| formula | theory | calculated direct gap Eg^dir [eV] | calculated Eg (with SOC) [eV] | calculated Eg^dir (with SOC) [eV] |
|---|---|---|---|---|
| half-Heusler FeTiTe | HSE06 hybrid DFT | 2.63 | 2.01 | 2.61 |